{"compound": "amorphous indium gallium zinc oxide with an atomic ratio of In:Ga:Zn = 3:2:1", "system": "Ga atom (bonded to 5 O; to 4 O without the defect; 2.33 Å from the defect) at interstitial H (charge -1; as a hydroxyl; nearest metals Ga at 2.3 Å, Ga at 2.5 Å, In at 2.6 Å, In at 3.1 Å and In at 3.2 Å)", "method": "r2SCAN", "remark": "such values missed their lab check; a learned potential made the glass; metals trap two of the electrons, and in HSE06 such forms are almost never as stable as charge +1; includes a lasting rearrangement of the glass", "⁷¹Ga quadrupolar coupling constant C_Q [MHz]": -11.0, "EFG asymmetry parameter η": 0.29}